Simulation summary

According to DFT (PBE), the (110) surface plane of chalcopyrite CuGaS₂ (slab thickness = 5.7 Å) has a γ_surf of 0.4 J m-2.
At the DFT (LDA) level, the (100) surface plane of E-phase TiNiSi (slab thickness = 9.2 Å) (remark: doubtful: it includes the strain energy of another functional's geometry) shows a γ_surf of 3.2 J m-2.
At the MACE-MPA-0 (machine-learned potential) level, the (110) surface plane of CsKSnCl₆ [F-43m] (slab thickness = 7.4 Å) shows a γ_surf of 0.1 J m-2.
According to DFT (PBE), the (11-20) surface plane of In₂PSb [P3m1] (slab thickness = 4.4 Å) (remark: doubtful: it includes the strain energy of another functional's geometry) has a γ_surf of 0.3 J m-2.
At the rigid-ion Morse (force field) level, the (100) surface plane of argutite (GeO₂) (slab thickness = 6.6 Å) shows a γ_surf of 2.1 J m-2.
According to DFT (PBEsol), the (100) surface plane of CoNiSi [Pnma] (slab thickness = 4.9 Å) has a γ_surf of 2.5 J m-2.
According to DFT (r2SCAN), the (11-20) surface plane of CdZnSe₂ [P3m1] (slab thickness = 10.3 Å) has a γ_surf of 0.3 J m-2.
At the DFT (PBE) level, the (110) surface plane of HfTiN₂ [P4/mmm] (slab thickness = 4.3 Å) (remark: doubtful: it includes the strain energy of another functional's geometry) shows a γ_surf of 1.3 J m-2.
According to PET-OMat-S (machine-learned potential), the (0001) surface plane of TaMo₄ [R-3m] (slab thickness = 4.6 Å) has a γ_surf of 2.8 J m-2.
At the PET-OMAD-S (machine-learned potential) level, the (11-20) surface plane of CdHgAsI [R3m] (slab thickness = 9.2 Å) shows a γ_surf of 0.2 J m-2.
At the DFT (PBEsol) level, the (010) surface plane of TiPtSi [Pnma] (slab thickness = 3.8 Å) shows a γ_surf of 2.4 J m-2.
According to PBE+D3(BJ), the (101) surface plane of CuO [P4₂/mmc] (slab thickness = 10.1 Å) (remark: doubtful: it includes the strain energy of another functional's geometry) has a γ_surf of 1.2 J m-2.
At the PBE+D4 level, the (0001) surface of covellite CuS [P63/mmc] (13.5 Å film) (remark: doubtful: it includes the strain energy of another functional's geometry) shows a γ_surf of 0.9 J m-2.
According to PET-OMat-S (machine-learned potential), the (111) surface of antifluorite Rb2S [Fm-3m] (9.0 Å film) has a γ_surf of 0.1 J m-2.
At the DFT (PBE) level, the (001) surface plane of NaCl-type NaH (slab thickness = 12.0 Å) (remark: doubtful: it includes the strain energy of another functional's geometry) shows a γ_surf of 0.2 J m-2.
At the DFT (PBE) level, the (10-10) surface plane of YSc₂N₃ [P-3m1] (slab thickness = 11.4 Å) shows a γ_surf of 2.8 J m-2.
According to PET-OMat-S (machine-learned potential), the (100) surface plane of CSi₃ [Fmm2] (slab thickness = 6.8 Å) has a γ_surf of 1.2 J m-2.
According to PET-OMAD-S (machine-learned potential), the (100) surface plane of NaYZnN₂ [I4mm] (slab thickness = 5.3 Å) has a γ_surf of 1.3 J m-2.
At the DFT (LDA) level, the (110) surface of chalcopyrite CdGeAs2 [I-42d] (4.2 Å film) (remark: doubtful: it includes the strain energy of another functional's geometry) shows a γ_surf of 0.6 J m-2.
At the DFT (PBEsol) level, the (100) surface plane of Ga₅P₂As₃ [Imm2] (slab thickness = 7.9 Å) shows a γ_surf of 0.8 J m-2.
According to DFT (PBE), the (11-20) surface plane of InAlO₃ [R3c] (slab thickness = 10.4 Å) has a γ_surf of 1.2 J m-2.
According to DFT (LDA), the (0001) surface plane of Ti₃Se₄ [P6₃/m] (slab thickness = 5.3 Å) (remark: doubtful: it includes the strain energy of another functional's geometry) has a γ_surf of 1.0 J m-2.
At the DFT (LDA) level, the (110) surface plane of TiCo₂Mn [Fm-3m] (slab thickness = 6.0 Å) shows a γ_surf of 2.6 J m-2.
At the DFT (PBE) level, the (001) surface of monoclinic HfO2 [P21/c] (5.2 Å film) shows a γ_surf of 1.2 J m-2.